Computed values

DFT-HSE06 gives Pd on Si's site next to interstitial H in diamond cubic Si (Fd-3m) (charge 0, spin 1/2, about C1 symmetry, nucleus: Si with 4 Si at 2.35 to 2.36 Å, 3.83 Å from the atom with the most spin) an integrated spin magnetization in the atom's Voronoi volume of 0.028 electrons, an integrated s spin density inside the atomic PAW sphere of 0.002 electrons, a N_p↑ − N_p↓ in the atom's PAW sphere of 0.011 electrons and an integrated d spin density inside the atomic PAW sphere of 0.001 electrons.